Calculated properties

LDA predicts that trigonal NbMoSi$_{2}$ (space group P3m1) (constrained to the NbMoAs$_{2}$ lattice) has a theoretical band-gap energy of 0.0 eV.
PBEsol predicts that cubic Cs2KAlCl6 (space group Fm-3m) (lattice fixed to that of Cs2KScCl6) has a theoretical band-gap energy of 4.4 eV.
DD-PBE0+SOC gives rhombohedral Hf$_{2}$SnS$_{3}$Se$_{3}$ (space group R3) a theoretical band-gap energy of 0.7 eV.
HSE06 gives Rb2NaRhI4Br2 (space group C2/m) (at 2 GPa) a theoretical band-gap energy of 2.0 eV.